Simulation summary

formula	case	functional	remark	vertical photoionization energy for hole emission from charge state +2 [eV]
monoclinic HfO2	Zr–La defect pair (ZrHf–LaHf), net spin 3 μB at charge +2 and 2 μB at charge +1	HSE	the host also self-traps holes; such energies were too low in their lab check	1.49